PdSi, (001) film, about 12 Å thick
functional: DFT (r2SCAN)
density of states within about 0.2 eV of the Fermi energy: 0.380 states/eV per atom

GaInNAs (R3m)
functional: DFT (r2SCAN)
density of states within about 0.2 eV of the Fermi energy: 0.263 states/eV per atom